Computed values

Q: What does RPBE give for the Σ15 (5-12)[11-2] symmetric tilt grain boundary in fcc Cu (remark: the same calculation in r2SCAN missed its lab check)?
A: The grain boundary energy is 0.769 J/m².

Task: estimate the HSE06 (relaxed in HSE06) + transition-state theory with r2SCAN prefactors result for an O vacancy holding two H in amorphous In-Zn oxide (In:Zn = 1:3) (mean over sites) (remark: a learned potential made the glass; not checked against measurements; in r2SCAN it would probably ionise first at some sites; a larger cell would probably lower r2SCAN's barrier at some sites).
Answer: log10 of the lowest-barrier hop's rate per second (charge 0, from two H on metals to one H on metal and a hydroxyl, at 100 °C) -2.9, log10 of the lowest-barrier hop's rate per second (charge 0, from two H on metals to one H on metal and a hydroxyl, at 250 °C) 1.6 and log10 of the lowest-barrier hop's rate per second (charge 0, from two H on metals to one H on metal and a hydroxyl, at 400 °C) 4.2

Q: What does HSE06 (relaxed in HSE06) give for interstitial F in amorphous In-Ga-Zn oxide (In:Ga:Zn = 3:2:1) (at a site where it rests at charge -1 as a fluoride ion, with F bonded to Ga at 2.00 Å, In at 2.30 Å, In at 2.51 Å, Fermi level at the conduction band minimum, against ½F2) (remark: a learned potential made the glass; not checked against measurements; one site in one model)?
A: The formation energy (charge -1) is -2.95 eV.

Task: estimate the rev-vdW-DF2//r2SCAN+rVV10 result for the reaction [I]* + Hf(NMe2)4 → NMe2* + [I]Hf(NMe2)3 (Hf(NMe2)4 = tetrakis(dimethylamido)hafnium) at a full inhibitor layer of iodoethane (bound by EtI → C2H4* + I* + ½ H2; 2.5 per nm²) on bare (0001) face of ruthenium (1.57 nm² surface unit cell) (remark: not checked against measurements; from a constrained structure, not a true saddle; the products lie above the transition state).
Answer: transition-state energy (relative to the separated reactants) 1.09 eV

Task: estimate the HSE06 ΔSCF on r2SCAN+rVV10 geometries result for a C atom (bonded to 3 H and Si; one of 3 alike) of gaseous (hexafluoroacetylacetonato)(vinyltrimethylsilane)copper (Cu(hfac)(vtms)) (free molecule) (remark: its lab check passed, but lacked some of these elements).
Answer: core-level C 1s binding energy (from the vacuum level, calibrated to one measured line) 289.94 eV and core-level C 1s binding-energy shift (relative to C bonded to 4 H in gaseous CH4) -0.90 eV

Task: estimate the r2SCAN+rVV10 result for Hf(OEt)4 adsorbed on α-cristobalite SiO2(101) with 2.4 OSiMe3 and 2.4 OH per nm² (coverage 0.61 per nm², intact) (remark: one of several forms of this termination).
Answer: shortest hydrogen bond (O-H···O, from the surface's H to the acceptor) 1.78 Å, largest change in Hf-O bond length on adsorption 0.044 Å and largest change in C-O bond length on adsorption 0.029 Å

Q: What does one-shot HSE06 on r2SCAN+rVV10 orbitals and geometries give for a free-standing (110) slab of monoclinic (P21/c) HfO2 with 8 cation layers (with 1 × (3 O → 2 N) substitution on each surface per 38 Å² cell) (remark: not checked against measurements; the k-mesh can miss a band edge)?
A: The electron affinity (from the bulk band edge, mean of both faces) is 1.25 eV.

Q: What does rev-vdW-DF2 give for the transition state for diffusion of C into the Rh(111) surface (1.8 C atoms/nm², between its most stable site on the surface and that up to 2.15 Å deep)?
A: The largest displacement of a host atom is 1.15 Å and the strain energy of the host lattice is 1.99 eV.

Q: What does rev-vdW-DF2 give for dissociation of adsorbed HCO into CO* and H* on Si-terminated NiSi2(111) (remark: not checked against measurements)?
A: The reaction energy (each species adsorbed separately) is 0.52 eV.

Q: What does transition-state theory on optB88-vdW//r2SCAN+rVV10 give for bis(ethylcyclopentadienyl)ruthenium adsorbed on a full inhibitor layer of ethanol (bound by EtOH → C2H5O* + ½ H2; 6.7 per nm²) on clean (100)-oriented TiN surface (1.78 nm² surface unit cell) (remark: not checked against measurements; with estimated vibrations)?
A: The log10 of the rate constant of molecular desorption in s⁻¹ (150 °C) is 9.8, the log10 of the rate constant of molecular desorption in s⁻¹ (250 °C) is 11.4 and the log10 of the rate constant of molecular desorption in s⁻¹ (350 °C) is 12.5.

Q: What does transition-state theory on r2SCAN+rVV10 give for the reaction Mo(cht)(CO)3 → Mo(cht)(CO)2* + CO* (Mo(cht)(CO)3 = tricarbonyl(cycloheptatriene)molybdenum) at a full inhibitor layer of butanethiol (bound by BuSH → C4H9S* + ½ H2; 5.9 per nm²), less one molecule per cell, on bare Mo(110) (1.54 nm² cell, gas at 10 Pa) (remark: not checked against measurements; a higher saddle may lie on the way; a spectator ligand has slipped on or left its metal; from a constrained structure, not a true saddle; other bonds change too; the inhibitors move aside, over an unknown barrier; the top may be a constrained point on the way into the layer; with estimated vibrations)?
A: The log10 of the net rate per site in s⁻¹, ignoring competing reactions (150 °C) is -21.4, the log10 of the net rate per site in s⁻¹, ignoring competing reactions (250 °C) is -18.1 and the log10 of the net rate per site in s⁻¹, ignoring competing reactions (350 °C) is -15.8.

Task: estimate the r2SCAN result for a Ga atom (with a share of the trapped electrons; neighbours O at 1.84, 1.89 and 1.90 Å; nearest metal In at 2.60 Å; 2.03 Å from the defect) at an O vacancy holding one H (charge -1; as H on metal; the missing O was bonded to 1 Ga and 3 Zn; nearest metals Zn at 2.0 Å, Ga at 2.0 Å, In at 2.1 Å, Zn at 2.8 Å and Ga at 2.9 Å) in a-InGaZnO4 obtained at a quenching rate of 3 K ps⁻¹ (remark: not checked against measurements; a learned potential made the glass; metals trap two of the electrons, and in HSE06 such forms are almost never as stable as charge +1; without the cell's charged background, about 0.2 eV higher per unit of positive charge; with the core hole its sign may differ).
Answer: initial-state Ga 1s binding-energy shift (relative to its element's mean in the defect-free film) -0.19 eV and initial-state Ga 1s binding-energy shift (relative to the same atom without the defect) 0.07 eV

Task: estimate the HSE06 on r2SCAN geometries result for an O atom (bonded to 2 In and 2 Ga; to 1 In and 2 Ga without the defect; 2.99 Å from the defect) at an O vacancy (charge 0; the missing O was bonded to 1 In and 2 Ga; nearest metals Ga at 1.4 Å, Ga at 2.0 Å, In at 2.1 Å, Ga at 3.4 Å and Ga at 3.4 Å) in amorphous In-Ga oxide (In:Ga = 1:2) (remark: such values missed their lab check; a learned potential made the glass).
Answer: quadrupole coupling C_Q of ¹⁷O 3.34 MHz

Q: What does RPBE//rev-vdW-DF2 give for PF3 adlayer on the Ni(111) surface (0.85 nm² surface supercell) (remark: not checked against measurements; at best metastable in rev-vdW-DF2; a forced packing, past saturation)?
A: The mean adsorption energy per adsorbate (negative if bound) (7.1 per nm²) is 0.95 eV.

Task: estimate the HISS result for an O vacancy plus 2 H near the a-SiO2/a-InGaZnO4 heterointerface, model 2 (0.5 Å into the a-InGaZnO4 from interface 1) (remark: one site in one model; includes a wider rearrangement of the stack; a lower structure may be missing; not checked against measurements).
Answer: binding energy (positive if bound) relative to 2 free H atoms (charge +2 before and after) 5.68 eV

Q: What does transition-state theory on rev-vdW-DF2//r2SCAN+rVV10 give for the reaction SiH3CH3(g) → SiH2CH3* + H* (dissociative adsorption; SiH2CH3 goes to the Sn atom and H to the Ge atom) at neighbouring atoms of two dimers in one row (bare Ge and bare Sn) on bare germanium (001) wafer surface, 2×1 reconstructed (surface cell area 2.56 nm²) (remark: r2SCAN+rVV10 missed its lab check on barriers)?
A: The log10 of the rate of crossing the barrier in s⁻¹ (from the gas at 1 Torr, per free site, 300 °C) is -1.7, the log10 of the rate of crossing the barrier in s⁻¹ (from the gas at 1 Torr, per free site, 400 °C) is -1.1, the log10 of the rate of crossing the barrier in s⁻¹ (from the gas at 1 Torr, per free site, 500 °C) is -0.7, the log10 of the rate constant of crossing the barrier in s⁻¹ (from the adsorbed state, 300 °C) is 6.1, the log10 of the rate constant of crossing the barrier in s⁻¹ (from the adsorbed state, 400 °C) is 7.1 and the log10 of the rate constant of crossing the barrier in s⁻¹ (from the adsorbed state, 500 °C) is 7.8.

Q: What does RPBE + harmonic transition-state theory give for O migration by the interstitial mechanism in Co [Fm-3m] (ferromagnetic) (remark: this method missed its lab check on diffusivities)?
A: The log10 of the diffusivity in m²/s (100 °C) is -18.6, the log10 of the diffusivity in m²/s (400 °C) is -13.2, the log10 of the diffusivity in m²/s (800 °C) is -10.7, the activation energy of diffusion (Arrhenius slope at 400 °C) is 0.91 eV and the log10 of the diffusion prefactor D0 in m²/s (400 °C) is -6.4.

Q: What does DLPNO-CCSD(T)/CBS//B3LYP-D4 plus ωB97M-V/SMD solvation give for the aqueous cleavage of the Si-C bond of Si(OH)3-CH2SiH3 (a cluster model of SiC or SiCO) by F⁻ (3 further explicit waters, etchant at 1 mol/L, associative path) (remark: this method missed its lab check)?
A: The Gibbs energy barrier at 25 °C (largest rise from the reactants or any minimum reached first) is 136.8 kJ/mol and the log10 of the Eyring rate per bond in s⁻¹ (25 °C, 1 mol/L of etchant) is -11.2.

Task: estimate the r2SCAN+rVV10 result for defect pyrochlore SrSnO3 (stress σ = 0) (remark: not checked against measurements; the defect-pyrochlore cell's phonons weren't tested).
Answer: energy relative to the perovskite phase 1445.7 meV per formula unit

Q: What does r2SCAN give for Rh on Ta's site in amorphous Cu50Ta50 (mean over sites) (remark: this method missed its lab check; a learned potential made the glass; only 2 sites gave a value; sites were chosen for an easy hop of the host's atom)?
A: The activation energy of the vacancy hop relative to Ta's own (barrier difference less binding) is 0.82 eV.

Q: What does r2SCAN+rVV10 give for SiCl4 on the bare (111) surface of bixbyite Y2O3 (coverage 0.52 per nm², reacted: split into SiCl3 (on O) and Cl (on Y), 1 Si-Cl bond opened) (remark: not checked against measurements; other products may be lower)?
A: The reactive adsorption energy from the gas (negative if exothermic) is -4.10 eV.

Task: estimate the r2SCAN result for Na on Si's site in MoSi2 [I4/mmm] (remark: not checked against measurements; may not be converged with the cell's size).
Answer: solution energy (against bulk Na and bulk Si) 3.36 eV

Q: What does r2SCAN + one-dimensional multiphonon theory with HSE06 coupling give for a defect pair of a C substitutional and an As substitutional in Si (net magnetization 1 μB (q = 0), 0 μB (q = -1)) (remark: the pair isn't bound at some charges; from an extrapolated curve; other routes probably dominate; such values missed their lab check badly, and real capture can be far faster)?
A: The direct multiphonon capture cross-section at 300 K (hole capture at charge -1) is 4.4e-20 cm².

Q: What does PBE0-D3(BJ) give for gaseous AsMe2Et?
A: The dipole moment is 1.00 D, the HOMO energy is -6.48 eV, the calculated HOMO-LUMO gap is 6.33 eV, the zero-point energy is 366.1 kJ/mol, the standard entropy at 298 K is 379 J/(mol K) and the harmonic wavenumber of the strongest infrared band is 3043 cm-1.